ωB97M-V//ωB97X-D3(BJ) run on the gas-phase dissociative ionization e⁻ + Rh(NH2)(chd) → Rh(NH2)⁺ + chd + 2 e⁻, chd: 1,3-cyclohexadiene (remark: not checked against measurements) finished: reaction threshold energy from thermochemistry at 0 K = 10.18 eV
a collision-limit estimate on ωB97M-V//PBE0-D3(BJ) run on gas-phase reaction ZrMe2 → ZrMe + Me (remark: not checked against measurements; spin-contaminated; a ground state's spin is unsure) finished: upper limit of log10 k∞ (k∞ in s⁻¹) at 200 °C = -15.0, upper limit of log10 k∞ (k∞ in s⁻¹) at 300 °C = -9.4, upper limit of log10 k∞ (k∞ in s⁻¹) at 400 °C = -5.5